Simulation summary

MnSbSe2Cl (C2/m, #12), (10-1) slab; r2SCAN; surface energy: 0.2 J/m²
Mn5Al (C2/m, #12), wavelength: 633, thickness: 10; r2SCAN, from the optical spectrum; plasma energy of the free electrons: 2.58 eV
BaAg3Al5 (Cmcm, #63), (131) slab; PBEsol; surface energy: 1.0 J/m²
MnAu5 (Pmmn, #59), (111) slab; r2SCAN; work function: 4.5 eV
HfNb5C4 (C2/m, #12), (100) slab; r2SCAN; work function: 4.2 eV
NaTl5Pb5 (Cm, #8); r2SCAN; density: 10.42 g/cm³; energy above competing phases: 16 meV/atom; cohesive energy: 2.38 eV/atom; states at Fermi level: 0.42 per eV per atom
Hg2InBi5 (Cm, #8); r2SCAN+rVV10; net moment: 0.0 μB per atom
Sr2AuIn3 (Cm, #8); Eliashberg theory (on r2SCAN's linear response, with PBEsol's spin-orbit correction); Sommerfeld coefficient γ in r2SCAN, with any correction for spin-orbit coupling: 9.54 mJ/(mol K²); superconducting temperature by anisotropic Eliashberg theory in r2SCAN, with any correction for spin-orbit coupling: 0.2 K; electron-phonon coupling λ in r2SCAN, with any correction for spin-orbit coupling: 0.41; superconducting temperature by isotropic Eliashberg theory in r2SCAN, with any correction for spin-orbit coupling: 0.2 K; London penetration depth without defects in r2SCAN, with any correction for spin-orbit coupling: 69 nm; coherence length without defects in r2SCAN, with any correction for spin-orbit coupling: 2602 nm